| compound | space group | case | functional | remark | heat of formation [eV/atom] | measured |
|---|---|---|---|---|---|---|
| MgZn3Te4 | Pmm2 | - | PBE | - | -0.56 | - |
| SrPbHf2O6 | I-42m | - | r2SCAN | doubtful: it includes the strain energy of another functional's geometry | -3.31 | - |
| Eu3B2Se6 | No. 15 | - | PBE+U | - | -1.41 | - |
| ZrTaInC (zirconium tantalum indium carbide) | No. 187 | - | LDA | doubtful: it includes the strain energy of another functional's geometry | -0.64 | - |
| Nb2S5 | I4/mmm | - | PBEsol | - | -0.49 | - |
| intermetallic CoAg2Al3 | No. 156 | - | MACE-MPA-0 (machine-learned potential) | - | -0.13 | - |
| TaNbP2 (tantalum niobium phosphide) | No. 51 | - | r²SCAN+SOC | - | -0.63 | - |
| CuBa2O2Br | No. 166 | - | PBEsol | - | -2.09 | - |
| HfTi3Si4 (hafnium titanium silicide) | No. 26 | - | PW91 | doubtful: it includes the strain energy of another functional's geometry | -0.74 | - |
| W2MoN3 (tungsten molybdenum nitride) | No. 187 | - | MACE-MPA-0 (machine-learned potential) | - | -0.32 | - |
| HfSTe | No. 186 | - | PBE+D3(BJ) | - | -1.09 | - |
| intermetallic MnFePtNi | No. 99 | - | LDA | - | -0.06 | - |
| LiBeN (lithium beryllium nitride) | No. 14 | - | r²SCAN+D4 | - | -1.03 | - |
| AgSbSe2 | No. 166 | - | PET-MAD-S 1.6 (machine-learned potential) | - | -0.21 | AgSbSe2 (Fm-3m): formation enthalpy = -91 kJ/mol (298 K, EMF) |
| BaTiO3 | Amm2 | - | PBEsol | - | -3.22 | BaTiO3 (P4mm): formation enthalpy = -1659.8 kJ/mol, or -3.4405 eV/atom (298 K) |
| In2GaAlSb4 (indium gallium aluminum antimonide) | No. 156 | - | PBE | - | -0.12 | - |
| LiInS2 (lithium indium sulfide) | No. 156 | - | PBEsol | - | -0.86 | - |
| HgS (mercury sulfide) | No. 194 | - | PET-OMat-S (machine-learned potential) | doubtful: it includes the strain energy of another functional's geometry | 0.14 | HgS (red, P3121): formation enthalpy = -13.9 kcal/mol (298 K) |
| AlAuSSe | No. 31 | - | PBEsol | - | -0.41 | - |
| W3Nb3C2N4 | No. 8 | - | r²SCAN+rVV10 | doubtful: it includes the strain energy of another functional's geometry | -0.72 | - |
| Al2AsP | No. 156 | P3m1-ordered, unlike-pair fraction 17% | PBE+D3(BJ) | doubtful: it includes the strain energy of another functional's geometry | -0.50 | - |
| Ga3Ge (gallium germanide) | No. 194 | - | PBEsol | doubtful: it includes the strain energy of another functional's geometry | 0.10 | - |
| Nb2C | P-3m1 | - | PET-MAD-S 1.6 (machine-learned potential) | - | -0.61 | Nb2C (α, orthorhombic): formation enthalpy = -191.5 kJ/mol, or -0.6616 eV/atom |
| intermetallic NbIr3 | No. 221 | - | PET-OMat-S (machine-learned potential) | - | -0.59 | - |